Calculated properties

## Mn16Si15O45(CO3) in P1
r²SCAN+U results
mean atomic volume: 11.5 Å^3/atom